Computed values

When Ca4ZnO5 in I4/mmm (+3% uniaxial strain along [001], other dimensions held) is calculated with PBE, the calculated smallest direct gap is 2.327 eV.